Task: estimate the SevenNet-0 (machine-learned potential) result for Na₃Li₂RuO₄ (C2) (remark: doubtful: the cell and its end members may not have kept one structure).
Answer: energy of mixing from Li5RuO4 and Na5RuO4 in the C2/m structure 54.31 meV/atom